Al3Cu3SiSe8 (P-4) by optPBE-vdW → atomic volume 23.2 Å³/atom
HfSnGe2 (P3m1) by PET-OMat-S (machine-learned potential) → ΔHf 0.22 eV atom⁻¹
Al2InSb3 (Imm2) by DFT (PBEsol) (remark: without LO-TO splitting) → highest-frequency Γ mode without LO–TO splitting 307 cm^-1
CdSrCs2Cl6 (Fm-3m), -1.6% (110) biaxial strain by r2SCAN+D4 (remark: without LO-TO splitting) → highest-frequency Γ mode without LO–TO splitting 297 cm^-1
Bi2MgF12 (P-1) by rVV10 → ΔHf -2.26 eV atom⁻¹
InCuHf (P6_3mc) by PET-OMat-S (machine-learned potential) → bulk elastic modulus 104 GPa
NiMn3Fe2 (C2/m), at the lattice parameters of Fe2Pd3Ni by WC → magnetization M 2.64 μB/atom
MgMoCu2 (P4/mmm) by HSE06 hybrid DFT → electronic density of states near the Fermi level (within about 0.2 eV) 0.371 states/eV per atom, ⟨vF⟩ 6.405 10⁵ m/s
Ge2NiCl6 (P-3) by MS1 → harmonic mean of the directional hole effective masses 2.727 m_e, maximum spin magnetic moment on a single atom 1.639 μ_B
PdCs2H4 (I4/mmm) by LDA+SOC → calculated band-gap energy 2.24 eV
rock-salt CaO (Fm-3m), sheared by +4.5% between the [110] and [001] axes by r2SCAN meta-GGA → average nearest-neighbor distance 2.405 Å, shortest Ca–neighbor distance in the first coordination shell 2.405 Å, maximum first-shell Ca–neighbour separation r_max 2.405 Å
ScSr2O3Cl (P4/nmm), -1.5% [110] uniaxial strain by r2SCAN+D3(BJ)-ATM → mean electronic dielectric constant ε∞ 3.575, isotropically averaged refractive index n(λ → ∞) 1.891
Cd2GeSiAsP3 (P1) by DFT (PBEsol) (remark: doubtful) → mean electronic dielectric constant ε∞ 12.71, isotropically averaged refractive index n(λ → ∞) 3.565
WTiS3Se (P3m1) by GFN1-xTB (tight binding) (remark: doubtful: it relaxed to a cell whose proportions differ from the given one's by over 8%; without LO-TO splitting) → highest-frequency Γ mode without LO–TO splitting 408 cm^-1
CrHfC (P3m1) by rMS-RPBEl → atomic volume 13.3 Å³/atom
AlNiSc2 (P4/mmm), at the lattice parameters of Sc2NiIn by r2SCAN meta-GGA → softest optical mode frequency at q = 0 (negative if unstable) 120.3 cm^-1
CsYIn2I4Br2 (P1), +2% uniaxial strain along [001] by DFT (PBEsol) → E(ε) − E(0) 0.334 meV/atom, uniaxial normal stress (compression negative) 0.122 GPa
CdZnGeSe4 (I-4), +2.4% uniaxial strain along [100] by DFT (PBEsol) (remark: doubtful) → static relative permittivity 12.0
HfMo2PtS8 (C2/m) by LDA (VWN) → electronic density of states near the Fermi level (within about 0.4 eV) 0.507 states/eV per atom
In2Hf2N (R-3m), under an applied pressure of 12 GPa by PET-OMAD-S (machine-learned potential) → softest optical mode frequency at q = 0 (negative if unstable) 66.61 cm^-1
SbAsP2 (Cm) by HSE06+D3(BJ) (remark: doubtful: it relaxed to a cell whose proportions differ from the given one's by over 8%) → atomic volume 22.3 Å³/atom
YNi3Au2 (P6/mmm), on the lattice of YNi3Cu2 by HSE06 hybrid DFT (remark: doubtful) → softest optical mode frequency at q = 0 (negative if unstable) 16.47 cm^-1
Mg2Ge (P-62m) by DFT (PBEsol) → atomic volume 19.8 Å³/atom
Ni2TaSi2 (I4/mmm) by DFT-LDA → atomic volume 12.3 Å³/atom
Cd4Mg3S5Se2 (R3m) by PET-OMAD-S (machine-learned potential) → bulk elastic modulus 55 GPa
ZnCd3Se3Te (Cm), under uniaxial strain of +1.5% in the [100] direction, other dimensions fixed by DFT (PBEsol) → E(ε) − E(0) 1.514 meV/atom, uniaxial normal stress (compression negative) 1.145 GPa
Ca3GeO5 (P-43m) by HSE06 hybrid DFT → bulk elastic modulus 103 GPa
Zn3Cd3S4Se2 (P3m1) by DFT-LDA → electron band mass 0.11 m_e
Hf4SiP (I422) by DFT (PBEsol) → bulk elastic modulus 155 GPa
Zn2HgMgTe4 (P-4m2), at the lattice parameters of CdHgZn2Te4 by SevenNet-l3i5 (machine-learned potential) (remark: without LO-TO splitting) → highest-frequency Γ mode without LO–TO splitting 250 cm^-1
BN (P6_3/mmc), relaxed from the NiAs structure type by rev-vdW-DF2 → relative energy E_rel (reference: P63/mmc structure) 1767 meV/atom
ordered Mg0.25Zn0.75S (C2/m), at the lattice parameters of MgCd3S4 by r2SCAN meta-GGA → softest optical mode frequency at q = 0 (negative if unstable) -101.0 cm^-1